Within HSE06 on r²SCAN geometries, an O atom (bonded to 1 Ga and 2 Zn at 1.81 to 1.93 Å) in amorphous Ga-Zn-O with Ga:Zn = 1:5 (defect-free, melt-quenched sample 1) (remark: such values missed their lab check; a learned potential made the glass) is found to have a quadrupole coupling C_Q of ¹⁷O of 4.07 MHz. Within HSE06 on r²SCAN geometries, an O atom (bonded to 1 In and 4 Zn at 1.96 to 2.40 Å) in a-InGaZnO₄ (cooling rate 3 K/ps) (defect-free, melt-quenched sample 5) (remark: such values missed their lab check; a learned potential made the glass) is found to have a quadrupole coupling C_Q of ¹⁷O of -2.19 MHz.